Computed values

Compound; Symmetry; Functional; Atomic volume [Å³ per atom]
Ba2NiSnO6; Fm-3m; r2SCAN; 13.5
AlScAg2O4; C2/c, #15; PBE; 12.7
AlCrO4H2; Pc, #7; PBE; 8.4
Li3Ge2Si4N9; P1; r2SCAN; 10.1